crystal  symmetry  system  functional  result
orthorhombic In2AlNAs2  Imm2, orthorhombic  -  r²SCAN  unit-cell parameter a 3.828 Å; unit cell dimension b 4.046 Å; c-axis length 16.42 Å
GeS  -  atomically thin sheet  GGA-PBE  unit-cell parameter a 3.658 Å; unit cell dimension b 4.449 Å; out-of-plane distance between the outermost atoms 2.556 Å
tetragonal yttrium bismuth oxide (Y2BiO2)  I4/mmm, tetragonal  substitutional nitrogen on the oxygen site (N_O), -0.75% biaxial strain in the (001) plane (indexed on the ordered cell), 1 in 10  GGA-PBEsol  unit-cell parameter a 3.808 Å; c-axis length 13.71 Å; average of the 4 shortest interatomic distances from the doping site 2.157 Å; per-atom volume change ΔV/V_0 2.200 %
NbSiAs  P4/nmm  Al substituting for Si, 1 in 8  GGA-PBEsol  unit-cell parameter a 3.484 Å; c-axis length 7.902 Å; average of the 8 shortest interatomic distances from the doping site 2.584 Å; per-atom volume change ΔV/V_0 0.762 %
orthorhombic ordered Ge0.25Si0.75O2  Cmmm, orthorhombic  substitutional gallium on the silicon site (Ga_Si) (site 1 of 2), 1 out of 6  GGA-PBE  unit-cell parameter a 6.148 Å; unit cell dimension b 6.125 Å; c-axis length 5.580 Å; average of the 6 shortest interatomic distances from the doping site 1.948 Å; per-atom volume change ΔV/V_0 3.637 %
B2 TiOs  Pm-3m  Au substituting for Os, 1 in 16  GGA-PBEsol  unit-cell parameter a 3.069 Å; average of the 8 shortest interatomic distances from the doping site 2.704 Å; per-atom volume change ΔV/V_0 0.815 %
rhombohedral ordered Si0.5Ge0.5  R-3m, rhombohedral  -  r²SCAN  unit-cell parameter a 3.925 Å; c-axis length 19.24 Å
SnPtS4  P2/m  -  PBE+D3(BJ)  unit-cell parameter a 5.283 Å; unit cell dimension b 3.630 Å; c-axis length 6.252 Å; ρ_calc 6.122 g/cm3; nearest-neighbor distance averaged over all atoms 2.430 Å; conventional unit-cell parameter β 90.76 °
Ga5AlP6  P3m1  Sn substituting for Ga (site 3 of 5), 20% Sn  GGA-PBE  unit-cell parameter a 3.917 Å; c-axis length 20.03 Å; average of the 4 shortest interatomic distances from the doping site 2.672 Å; per-atom volume change ΔV/V_0 6.342 %
CuCr2S4  I41/amd  Co substituting for Cr, 1 in 8  GGA-PBEsol  unit-cell parameter a 6.814 Å; c-axis length 9.624 Å; average of the 6 shortest interatomic distances from the doping site 2.263 Å; per-atom volume change ΔV/V_0 -1.496 %
hexagonal TiSi2C3  P6_3mc, hexagonal  substitutional nitrogen on the carbon site (N_C) (next to 1 Si and 3 Ti), 5.56% N-doped  r²SCAN  unit-cell parameter a 3.140 Å; c-axis length 15.71 Å; average of the 4 shortest interatomic distances from the doping site 1.941 Å; per-atom volume change ΔV/V_0 -0.513 %
orthorhombic platinum nickel germanide (PtNiGe)  Pmmn, orthorhombic  -  GGA-PBEsol  unit-cell parameter a 2.796 Å; unit cell dimension b 3.679 Å; c-axis length 7.971 Å
rhombohedral bismuth iron aluminum oxide (Bi2FeAlO6)  R3, rhombohedral  -  GGA-PBE  unit-cell parameter a 5.539 Å; c-axis length 13.85 Å
TiNbSi4  Amm2  -  GGA-PBEsol  unit-cell parameter a 3.575 Å; unit cell dimension b 3.524 Å; c-axis length 13.58 Å; ρ_calc 4.912 g/cm3; nearest-neighbor distance averaged over all atoms 2.501 Å; smallest interatomic separation 2.408 Å
cubic Sc-Ta-Mo compound ScTaMo4  F-43m, cubic  substitutional zirconium on the scandium site (Zr_Sc), 1 out of 4  GGA-PBE  unit-cell parameter a 7.507 Å; average of the 16 shortest interatomic distances from the doping site 3.152 Å; per-atom volume change ΔV/V_0 0.213 %
rhombohedral Ga3Al2As4Sb  R3m, rhombohedral  substitutional selenium on the arsenic site (Se_As) (site 4 of 4), 25% Se-doped  GGA-PBEsol  unit-cell parameter a 4.148 Å; c-axis length 49.07 Å; average of the 4 shortest interatomic distances from the doping site 2.503 Å; per-atom volume change ΔV/V_0 1.793 %